DFT results

Calculations on NiGe (space group Pm-3m) with MACE-MPA-0 (machine-learned potential) yield a stiffness matrix element C11 of 133.7 GPa, a stiffness matrix element C12 of 109.4 GPa and a stiffness matrix element C44 of -9.33 GPa.

With PBE, we obtain for AgAs3 (space group Pm-3m) (remark: doubtful: the cell is unstable against strain in DFT) a stiffness matrix element C11 of 57.81 GPa, a stiffness matrix element C12 of 87.96 GPa and a stiffness matrix element C44 of -15.55 GPa.